## diffusion of the pair of substitutional Fe and a vacancy on Ti sites along the Σ5 (310)[001] symmetric tilt grain boundary in rock-salt TiN
DFT (PBEsol) results
remark: not checked against measurements
segregation energy relative to the same defect in bulk TiN (negative = favourable): -1.32 eV